DFT results

| Formula | Space group | Method | Theoretical band gap in one spin channel [eV] |
|---|---|---|---|
| tetragonal Sr4La2MgRu2O12 | P4/nmm, #129 | HSE06 | 1.56 |